Computed values

| Crystal | Space group | Case | Method | Remark | Result |
|---|---|---|---|---|---|
| In2TeSe2 | I41md | - | r²SCANh | - | magnetic moment 0.00 μB/atom |
| monoclinic Cu2CdSiSe2S2 | C2, no. 5 | - | the study of doping limits (r²SCAN, against HSE06's band edges) | - | depth of the n-type pinning level below the bottom of the conduction band 0.923 eV; p-type doping limit relative to the valence band maximum 0.12 eV |
| tetragonal silver mercury indium telluride (AgHg2InTe4) | I-4, no. 82 | - | the study of doping limits (r²SCAN+rVV10, against HSE06's band edges) | - | p-type doping limit relative to the valence band maximum 0.19 eV; depth of the n-type pinning level below the bottom of the conduction band -0.17 eV; lower of the two doping limits, each measured into the gap from its band edge -0.17 eV |
| orthorhombic Cu2PSe3 | Imm2, no. 44 | - | r²SCAN+rVV10 | - | incompressibility 69 GPa |
| cubic copper zirconium telluride (Cu4ZrTe4) | P-43m, no. 215 | (100) surface | r²SCAN+rVV10 | may be polar | surface energy 1.09 J/m^2 |
| cubic nickel platinum antimonide (Ni6PtSb) | Fm-3m, no. 225 | - | DFT-PBEsol | - | formation energy -0.12 eV atom⁻¹ |
| monoclinic Mn-Al compound Mn4Al3 | C2/m, no. 12 | - | DFT-r2SCAN | - | magnetic moment 0.00 μB/atom |
| cubic Ti-Cd compound Ti3Cd | Pm-3m, no. 221 | (111) surface | r²SCAN+rVV10 | - | surface energy 2.04 J/m^2 |
| Mg6Cu2In | P-62m | (20-21) surface | DFT-r2SCAN | perhaps lowered by a distortion | surface energy 0.68 J/m^2 |
| Ca2GdO3 | P-3m1 | interstitial N | DFT-r2SCAN | with one O atom pushed out of its site, with the framework broken | N–host binding energy for a single guest atom 1.01 eV |
| MoPt2-type WPt2 | - | (110) surface | the study of adsorption in BEEF-vdW (on RPBE's structures) | - | σ_BEEF-vdW(ΔE_ads(H)) 0.09 eV |
| ScRhAl | I4mm | - | DFT-r2SCAN | - | magnetic moment 0.00 μB/atom |